Calculated properties

| Crystal | Symmetry | Functional | Remark | Elastic modulus C33 [GPa] | Elastic modulus C44 [GPa] | ν (Hill average) | Longitudinal wave velocity of the polycrystalline aggregate [km s⁻¹] | Transverse sound velocity v_t of the polycrystalline aggregate [km s⁻¹] | Elastic Debye temperature θ_D [K] |
|---|---|---|---|---|---|---|---|---|---|
| tetragonal Au4Ti | I4/mmm, tetragonal | DFT (r2SCAN) | doubtful: it relaxed to a cell whose proportions differ from the given one's by over 8% | 166.8 | 64.51 | 0.414 | 3.276 | 1.252 | 159.8 |
| Pb3S2Se | P-3m1 | DFT (r2SCAN) | - | 81.95 | 46.29 | 0.264 | 3.563 | 2.017 | 221.1 |